Simulation summary

ferroelectric lithium metatantalate; derived from HSE06, and from the Bethe-Salpeter equation (on r2SCAN's bands, from G0W0's gap), with any spin-orbit correction; E_opt (lowest bright exciton, with any SOC correction): 5.30 eV
Ba3GeO4 in Pmn21; the Bethe-Salpeter equation (on r2SCAN's bands, from G0W0's gap), with any spin-orbit correction; E_opt (lowest bright exciton, with any SOC correction): 3.54 eV
Ca3Ga2O6 in R-3m, gap: G0W0; derived from HSE06, and from the Bethe-Salpeter equation (on r2SCAN's bands, from G0W0's gap), with any spin-orbit correction; E_opt (lowest bright exciton, with any SOC correction): 4.61 eV
K3BiO3 in #198, gap: G0W0; derived from HSE06, and from the Bethe-Salpeter equation (on r2SCAN's bands, from G0W0's gap), with any spin-orbit correction; E_opt (lowest bright exciton, with any SOC correction): 4.12 eV
Ca3Ga4O9 in Cmm2; derived from HSE06, and from the Bethe-Salpeter equation (on r2SCAN's bands, from G0W0's gap), with any spin-orbit correction; E_opt (lowest bright exciton, with any SOC correction): 4.94 eV